{"compound": "Hf₂Ta₂NbC₅ (001) surface", "space_group": "I4/mmm", "system": "11.2 Å film", "method": "optB88-vdW", "near-Fermi-level density of states (DOS, window half-width ≈ 0.2 eV) [states/eV per atom]": 0.319}
{"compound": "MnCoS₂", "space_group": "P-4m2", "system": "2D sheet, 2 layers", "method": "r2SCAN+rVV10", "near-Fermi-level density of states (DOS, window half-width ≈ 0.2 eV) [states/eV per atom]": 0.576}